Calculated properties

Ca-Y-Rh compound CaYRh2 in P4/mmm, (1 1 0)-oriented surface, 7.1 Å film by LDA (remark: doubtful: it includes the strain energy of another functional's geometry) => specific surface energy 1.61 J m⁻²
NiAuIn2 in P-3m1, (11-20) surface, 6.2 Å film by r2SCAN+SOC (remark: doubtful: it includes the strain energy of another functional's geometry) => specific surface energy 0.96 J m⁻²
Pb5SSe2Te2 in Immm, (1 0 0)-oriented surface, 8.8 Å film by WC (remark: doubtful: it includes the strain energy of another functional's geometry) => specific surface energy 0.38 J m⁻²
IrPdGe2 (iridium palladium germanide) in Pmn21, (1 0 0)-oriented surface, 3.6 Å film by HSE06 (remark: doubtful: it includes the strain energy of another functional's geometry) => specific surface energy 1.26 J m⁻²
Sc-Pt compound Sc3Pt2 in P-3m1, (10-10)-oriented surface, 3.9 Å film by LDA (remark: doubtful: it includes the strain energy of another functional's geometry) => specific surface energy 1.97 J m⁻²
ordered Ga2Se1.5Te1.5 in Cm, (0 1 0)-oriented surface, 8.1 Å film by PBEsol => specific surface energy 0.35 J m⁻²
InGa4As5 in Cm, (010) surface, 8.1 Å film by r2SCAN+D3(BJ) (remark: doubtful: it includes the strain energy of another functional's geometry) => specific surface energy 0.79 J m⁻²
BaCuPS4 in I-4, (1 0 0)-oriented surface, 6.8 Å film by HSE06 => specific surface energy 0.12 J m⁻²
Ti2Cr2CN3 in R-3m, (11-20)-oriented surface, 7.4 Å film by MACE-MPA-0 (machine-learned potential) => specific surface energy 2.24 J m⁻²
W-Pt compound WPt2 in Cmcm, (0 0 1)-oriented surface, 6.8 Å film by HSE06 (remark: doubtful: it includes the strain energy of another functional's geometry) => specific surface energy 2.17 J m⁻²
Sr2PdCuAs4 in Amm2, (110) surface, 7.9 Å film by vdW-DF3-opt1 (remark: doubtful: it includes the strain energy of another functional's geometry) => specific surface energy 0.88 J m⁻²
Yb-Au compound YbAu2 in I4/mmm, (1 1 0)-oriented surface, 12.9 Å film by PET-OMat-S (machine-learned potential) => specific surface energy 0.84 J m⁻²
ordered Hg0.75Zn0.25Te in I-42m, (1 0 0)-oriented surface, 16.0 Å film by r2SCAN => specific surface energy 0.39 J m⁻²
Ni-Ag-Sn compound Ni3AgSn3 in Cm, (0 1 0)-oriented surface, 4.1 Å film by r2SCAN => specific surface energy 1.04 J m⁻²
V5Mo2 in C2/m, (100) surface, 9.0 Å film by PET-OMat-S (machine-learned potential) => specific surface energy 2.87 J m⁻²
InSb-IV in Cmcm, (110) surface, 13.0 Å film by LDA (remark: doubtful: it includes the strain energy of another functional's geometry) => specific surface energy 0.72 J m⁻²
Ca-Cu-Sn compound CaCuSn in P-62m, (10-10)-oriented surface, 6.4 Å film by r2SCAN => specific surface energy 0.96 J m⁻²
Rh-Ga compound Rh3Ga in Pmmn, (1 0 0)-oriented surface, 6.6 Å film by HSE06 (remark: doubtful: it includes the strain energy of another functional's geometry) => specific surface energy 1.75 J m⁻²
WV2O6 (tungsten vanadium oxide) in P42/mnm, (1 0 0)-oriented surface, 4.6 Å film by MACE-MPA-0 (machine-learned potential) => specific surface energy 1.10 J m⁻²
KNa2P (potassium sodium phosphide) in Pmmn, (0 1 0)-oriented surface, 9.6 Å film by HSE12 (remark: doubtful: it includes the strain energy of another functional's geometry) => specific surface energy 0.32 J m⁻²
W-Ni compound W6Ni7 in R-3m, (10-11)-oriented surface, 8.0 Å film by EAM (force field) => specific surface energy 2.69 J m⁻²
Ca-Y-Au-Sn compound CaYAuSn in F-43m, (1 1 0)-oriented surface, 7.8 Å film by PBEsol => specific surface energy 0.79 J m⁻²
γ-BeCu, (1 1 0)-oriented surface, 3.8 Å film by TM => specific surface energy 2.25 J m⁻²
Mg-Ru-Rh-Sn compound Mg3RuRh2Sn3 in P-62m, (10-10)-oriented surface, 13.0 Å film by PET-OMat-S (machine-learned potential) => specific surface energy 1.15 J m⁻²
Sn5Se6 (tin selenide) in C2/m, (0 1 0)-oriented surface, 12.3 Å film by PBEsol => specific surface energy 0.52 J m⁻²
In3As2Sb in Cmc21, (1 1 0)-oriented surface, 8.6 Å film by PBEsol => specific surface energy 0.42 J m⁻²
Sr-Ag compound Sr4Ag in I4/m, (0 0 1)-oriented surface, 6.0 Å film by HSE06 (remark: doubtful: it includes the strain energy of another functional's geometry) => specific surface energy 0.44 J m⁻²
Na2AgCl3 (sodium silver chloride) in I4/mmm, (1 0 0)-oriented surface, 7.8 Å film by N12-SX (remark: doubtful: it includes the strain energy of another functional's geometry) => specific surface energy 0.29 J m⁻²
Ba-Zn-Sn compound Ba2ZnSn in Fm-3m, (1 1 0)-oriented surface, 11.6 Å film by LDA (remark: doubtful: it includes the strain energy of another functional's geometry) => specific surface energy 0.55 J m⁻²
Sc-Zr-Zn compound ScZrZn2 in Fm-3m, (1 1 0)-oriented surface, 11.6 Å film by PBEsol => specific surface energy 1.60 J m⁻²
Nb-Ir-Pd compound Nb5Ir4Pd in P4/mmm, (1 0 1)-oriented surface, 8.4 Å film by SOGGA (remark: doubtful: it includes the strain energy of another functional's geometry) => specific surface energy 3.09 J m⁻²
InGa4PSb4 in R3m, (11-20)-oriented surface, 6.4 Å film by r2SCAN => specific surface energy 0.51 J m⁻²